DFT results

crystal & symmetry & case & functional & remark & result \\
\hline
U-Au-Sn compound UAuSn & P63/mmc & (11-20) surface plane, 5.0 Å film & DFT (LDA) & doubtful: it includes the strain energy of another functional's geometry & surface energy 1.18 J/m² \\
Ti-Ir-Rh compound Ti2Ir3Rh3 & P-6m2 & Ti-site Ta (site 2 of 2), 1 in 6 & BLYP & doubtful: it includes the strain energy of another functional's geometry & substitution energy 0.23 eV \\